We ran optB88-vdW//rev-vdW-DF2 on the reaction Al(hfac)(CH3)* → Al(hfac)* + CH3* on Rh(211) (hfac: hexafluoroacetylacetonate) (remark: the same calculation in rev-vdW-DF2 missed its lab check) and found that its activation barrier from the adsorbed reactant is 0.08 eV.
When the reaction O-H* + Ru(PhEt)(Et-chd) → O-Ru(PhEt)(Et-chd·H)* (Ru(PhEt)(Et-chd) = (1-ethyl-1,4-cyclohexadiene)(ethylbenzene)ruthenium) at a full inhibitor layer of butylphosphonic acid (bound by BuPO3H2 + OH* → PC4H10O3* + H2O; 3.4 per nm²), less one molecule per cell, on amorphous SiO<sub>2</sub> with 4.1×10¹⁴ OH/cm² (surface cell area 1.45 nm², p = 10 Pa) is calculated with transition-state theory on r2SCAN+rVV10 (remark: not checked against measurements; a spectator ligand has slipped on or left its metal; an unconfirmed saddle; one patch of a glass that a learned potential made; the slab has a lower form; with estimated vibrations), the log10 of the prefactor of the reaction from the adsorbed state in s⁻¹ (250 °C) is 13.0 and the log10 of the rate constant of the reaction from the adsorbed state in s⁻¹ (250 °C) is -4.4.
We ran ωB97M-V/SMD//B3LYP-D4 with no outer waters on the aqueous conversion of [ScCl(OH)(H2O)4]⁺ (octahedral, singlet) to [ScCl(OH)(H2O)5]⁺ (pentagonal bipyramidal, singlet) (reaction balanced with liquid water) (remark: not checked against measurements) and found that its standard Gibbs energy change at 25 °C is 16.6 kJ/mol.
We ran GGA-PBEsol on AlN with dual cation substitution by Ca (8.33%) and Hf (8.33%) in the layered-hexagonal (h-BN-type) phase, layers held planar (no applied stress, one SQS realization with cell contents Al<sub>40</sub>Ca<sub>4</sub>Hf<sub>4</sub>N<sub>48</sub>) (remark: the same calculation in HSE06 missed its lab check) and found that its calculated band gap (counting any defect levels) is 2.05 eV.
We ran optB88-vdW//r2SCAN+rVV10 on the reaction Hf(NMe2)4 → C8H23HfN4* + H* (by C-H scission; Hf(NMe2)4 = tetrakis(dimethylamido)hafnium) at a full inhibitor layer of acetic acid (bound by AcOH → C2H3O2* + ½ H2; 7.6 per nm²) on bare (0001) face of ruthenium (in-plane cell area 1.57 nm²) (remark: not checked against measurements; a product has no bond to the surface, and might desorb; the inhibitors move aside, over an unknown barrier) and found that its reaction energy (from the separated reactants to the adsorbed products) is 0.91 eV.
We ran RPBE on the Σ17 (530)[001] symmetric tilt grain boundary in fcc Au (remark: not checked against measurements) and found that its work of separation is 1.06 J/m².
When NF3 adsorbed on hydroxylated rutile SnO2(110), with 4.7 terminal OH and 4.7 bridging OH per nm² (coverage 0.78 per nm², intact) is calculated with r2SCAN+rVV10 (remark: not checked against measurements; depends on the slab's thickness), the adsorption energy (negative if bound) is -0.27 eV.
We ran B2GP-PLYP-D3(BJ)//ωB97X-D3(BJ) on the gas-phase dissociation Rh(allyl)(CO)2 → Rh(CO)2 + allyl (remark: not checked against measurements) and found that its bond dissociation energy at 0 K is 3.50 eV.
When NHNH(ads) → NHN(ads) + H(ads) on the Cu(111) surface is calculated with RPBE//rev-vdW-DF2 (remark: not checked against measurements), the reaction energy (each species adsorbed separately) is 0.18 eV.
When the gas-phase dissociation TaPhF4 → TaF4 + Ph is calculated with B2GP-PLYP-D3(BJ)//ωB97X-D3(BJ) (remark: not checked against measurements), the bond dissociation energy at 0 K is 3.68 eV.
We ran HSE06 on r2SCAN geometries on a Zn atom (bonded to 4 O; 2.62 Å from the defect) at interstitial H (charge +1; as a hydroxyl; nearest metals Zn at 2.5 Å, Zn at 2.5 Å, Zn at 2.5 Å, Zn at 2.6 Å and Zn at 2.7 Å) in amorphous In-Zn-O with In:Zn = 1:3 (remark: such values missed their lab check; a learned potential made the glass; the sign means little, as η is near 1) and found that its quadrupole coupling C_Q of ⁶⁷Zn is 18.6 MHz.
We ran RPBE//r2SCAN+rVV10 on the reaction HF(g) → HF(surface, split or whole) on fluorinated α-Al2O3(0001), with 15.3 bridging F per nm², after adsorbing 5.8 HF per nm² (1.37 nm² cell) (remark: not checked against measurements; a rebuilt layer, which a real surface needn't reach) and found that its mean reaction energy (from zero up to this coverage) is -0.42 eV and its mean reaction energy (from 4.4 per nm² up to this coverage) is -0.61 eV.